Computed values

MACE-MPA-0 (machine-learned potential) gives silver substituting for cadmium in chalcopyrite CdGeAs₂ (1 out of 10) an energy of substitution of 0.6 eV.
MACE-MPA-0 (machine-learned potential) gives vanadium substituting for titanium (13-fold site) in Ti₄Rh₃Co [P4/mmm, #123] (1 out of 16) an energy of substitution of 0.9 eV.
DFT-PBEsol predicts that chlorine substituting for aluminum in Al₆Ge₅ [R3̄c, #167] (1 out of 24) has an energy of substitution of 0.2 eV.
DFT-r2SCAN gives lead substituting for phosphorus in skutterudite IrP₃ [Im3̄, #204] (1 out of 24) an energy of substitution of 3.1 eV.
r2SCAN+rVV10 gives cobalt substituting for ruthenium in MgRuNi₂C [P4/mmm, #123] (1 out of 6) an energy of substitution of 0.4 eV.
DFT-r2SCAN gives nitrogen substituting for oxygen (site 2 of 2) in Cs₄O₅At [I4, #79] (1 out of 15) an energy of substitution of 4.4 eV.
DFT-r2SCAN predicts that silver substituting for palladium (site 3 of 7) in Fe₃Pd₁₃ [Amm2, #38] (1 out of 26) has an energy of substitution of 0.2 eV.
DFT-HSE06 gives Ni substituting for Ag in Au3Ag2In3 [P63/mcm] (1 in 8) an energy of substitution of 0.6 eV.
DFT-HSE06 predicts that indium substituting for magnesium (site 2 of 2) in ordered Ba₂.₅Ca₀.₅Mg₂ [P4/mmm, #123] (1 out of 16) (remark: doubtful: it includes the strain energy of another functional's geometry) has an energy of substitution of -0.9 eV.
DFT-PBEsol gives titanium substituting for gallium (site 3 of 3) in Ga₃AlNAs₃ [Pmm2, #25] (1 out of 12) an energy of substitution of -1.6 eV.
DFT-PBEsol gives ruthenium substituting for aluminum (next to 8 Al and 3 Mn) in gamma2-Mn₅Al₈ [R3m, #160] (1 out of 16) (remark: doubtful) an energy of substitution of -0.4 eV.
DFT-HSE06 predicts that phosphorus substituting for oxygen in Sc₃InO [R3̄m, #166] (1 out of 7) (remark: doubtful: it includes the strain energy of another functional's geometry) has an energy of substitution of 3.4 eV.
DFT-r2SCAN gives silver substituting for germanium (site 2 of 2) in HfGe₃O₈ [P2/m, #10] (1 out of 12) an energy of substitution of 6.8 eV.
r2SCAN+rVV10 gives gallium substituting for boron in SrB₂PtO₆ [R3̄, #148] (1 out of 8) an energy of substitution of 2.5 eV.
DFT-HSE06 gives boron substituting for carbon (site 6 of 7) in Hf₃Ta₄C₇ [Cm, #8] (1 out of 21) (remark: doubtful: it includes the strain energy of another functional's geometry) an energy of substitution of 0.5 eV.
rev-vdW-DF2 gives platinum substituting for copper in Ag₅Cu [P3̄m1, #164] (1 out of 4) (remark: doubtful: it includes the strain energy of another functional's geometry) an energy of substitution of -0.4 eV.
DFT-HSE06 predicts that P substituting for S in HgZnC4N4S4 [P1] (1 in 8) (remark: doubtful: it includes the strain energy of another functional's geometry) has an energy of substitution of 1.5 eV.
DFT-PBEsol predicts that Y substituting for Ba (12-fold site) in Ba3SrNb2O9 [P-3m1] (1 in 9) has an energy of substitution of 1.0 eV.
r2SCAN+rVV10 gives iron substituting for platinum (10-fold site) in ZrPt₇Ge₂ [Fmmm, #69] (1 out of 21) (remark: doubtful: it includes the strain energy of another functional's geometry) an energy of substitution of 1.2 eV.
DFT (LDA) gives cobalt substituting for iron in a sheet of Fe₂NiTe₂ (1 out of 8) (remark: doubtful: it includes the strain energy of another functional's geometry) an energy of substitution of 0.0 eV.
DFT-r2SCAN gives vanadium substituting for hafnium in Hf₂IrNi₃Si₄ [P4̄m2, #115] (1 out of 8) an energy of substitution of 1.9 eV.
r2SCAN+D3(BJ)-ATM+SOC predicts that titanium substituting for iridium (site 1 of 2) in NbIr [Pmma, #51] (1 out of 12) (remark: doubtful: it includes the strain energy of another functional's geometry) has an energy of substitution of 1.2 eV.
DFT-HSE06 gives sulfur substituting for oxygen (next to 2 Sn) in Ba₃ScSn₂O₉ [P3̄m1, #164] (1 out of 18) an energy of substitution of 2.5 eV.
DFT-HSE06 predicts that Si substituting for As in Ga6P4AsSb [Pm] (1 in 4) (remark: doubtful: it includes the strain energy of another functional's geometry) has an energy of substitution of 1.5 eV.
TM gives chlorine substituting for tellurium (site 2 of 2) in LaY₂In₃Te₆ [C2/m, #12] (1 out of 18) (remark: doubtful: it includes the strain energy of another functional's geometry) an energy of substitution of -0.6 eV.
DFT-HSE06 predicts that zirconium substituting for bismuth in Cu₃BiSe₄ [I4̄2m, #121] (1 out of 4) has an energy of substitution of -3.1 eV.
SCAN+rVV10 gives gold substituting for silver in Ni₃AgCu₂Sn₂ [P4̄m2, #115] (1 out of 4) (remark: doubtful: it includes the strain energy of another functional's geometry) an energy of substitution of -0.5 eV.
optB86b-vdW predicts that oxygen substituting for nitrogen in NaBa₄B₃N₆ [Im3̄m, #229] (1 out of 12) (remark: doubtful: it includes the strain energy of another functional's geometry) has an energy of substitution of -1.5 eV.
PET-OMat-S (machine-learned potential) predicts that antimony substituting for palladium in L12 PdCu₃ (1 out of 8) has an energy of substitution of 0.6 eV.
rev-vdW-DF2 predicts that germanium substituting for molybdenum in hexagonal MoTe₂ (1 out of 8) has an energy of substitution of 3.1 eV.
DFT (LDA) predicts that iron substituting for cobalt in ScCoTiSi₂ [C2/m, #12] (1 out of 6) (remark: doubtful: it includes the strain energy of another functional's geometry) has an energy of substitution of 0.3 eV.
rVV10 predicts that antimony substituting for tantalum (site 2 of 2) in Ta₂W₃S₈Se₂ [P1, #1] (1 out of 4) has an energy of substitution of 4.6 eV.